According to LAK on r2SCAN geometries, an O atom (neighbours Zn at 1.88 Å (which has 4 O), Zn at 1.89 Å (3 O), In at 2.18 Å (6 O); 2.64 Å from the defect) at interstitial H (charge -1; as H on metal; nearest metals Ga at 1.6 Å, Zn at 1.8 Å, Zn at 2.9 Å, Zn at 3.2 Å and Zn at 3.3 Å) in InGaZnO4 with an amorphous structure (remark: such values missed their lab check; a learned potential made the glass; the structure isn't a minimum in HSE06; usually not the lowest form at this charge) has a C_Q(¹⁷O) of 3.86 MHz and an asymmetry parameter η of the electric field gradient tensor of 0.18.